Computed values

compound	symmetry	functional	remark	Hf₄CN₃–Zr₄CN₃ mixing energy (R3̄m endmembers as reference) [meV atom⁻¹]
Hf3Zr5C2N6	Pm	revTPSS	doubtful: it includes the strain energy of another functional's geometry	5.658